Calculated properties

the gas-phase dissociative electron attachment e⁻ + GaMe2I → GaMe2 + I⁻ was studied in r²SCAN-D4//ωB97X-D3(BJ) (remark: not checked against measurements), where its thermodynamic threshold energy at 0 K equals 0.41 eV.

Within r²SCAN+rVV10, an isolated slab with 6 metal-atom layers built from bulk ferroelectric Pca21 HfO2 in the (100) orientation (pristine surfaces, 2×1 in-plane supercell, bulk polarization along c) (remark: not checked against measurements) is found to have an average bond length in cation layer 1 from the surface (averaged over both surfaces) of 2.046 Å, an average bond length in cation layer 2 from the surface (averaged over both surfaces) of 2.108 Å and an average bond length in cation layer 3 from the surface (averaged over both surfaces) of 2.121 Å.